Calculated properties

When orthorhombic PbCsBr$_{3}$ is calculated with r²SCAN+rVV10, the one-dimensional r.m.s. amplitude of vibration of cesium atoms at 0 K is 0.051 Å, the one-dimensional r.m.s. amplitude of vibration of lead atoms at 0 K is 0.042 Å and the one-dimensional r.m.s. amplitude of vibration of bromine atoms at 0 K is 0.056 Å.